Within HSE06, a (11-20)-oriented Cs2S3TeY2 surface (P3m1) (4.1 Å film) is found to have a computed band gap of 3.25 eV. Cr2V (Fd-3m) was studied in MACE-MPA-0 (machine-learned potential), where its average volume per atom equals 12.6 Å^3/atom. a (0001)-oriented Au2Co3Ta2 surface (R-3m) (19.9 Å film) was studied in LDA, where its computed band gap equals 0.00 eV. Within r2SCAN, a (11-20)-oriented CN4Y5 surface (R-3m) (3.4 Å film) is found to have a N(E) within ~0.2 eV of EF of 0.174 states/eV per atom.